compound  space group  case  method  result
platinum disulfide  No. 164  Na interstitial (Na_i)  the study of a defect (r²SCAN+rVV10, against HSE06's band edges)  defect's formation energy in mid-gap, under the growth that favours it 0.95 eV; interstitial's formation energy in mid-gap, from its element -0.91 eV
Hf2Fe3Cu  No. 194  -  r2SCAN  shear modulus 72 GPa; Young's modulus 186 GPa
MgNi7S16  No. 148  -  r2SCAN  largest atomic moment 1.34 μB; magnetisation 0.06 T; lead of parallel spins over the best other order -86 meV per magnetic atom
Cu3TaS4  I-42m  -  r2SCAN  energy of formation -0.66 eV/atom